Simulation summary

1. Al3Ga2InTe6 in No. 8: PET-OMat-S (machine-learned potential) cell volume per atom 27 Å³ per atom
2. CuV3 in No. 65: DFT-PBEsol cell volume per atom 13 Å³ per atom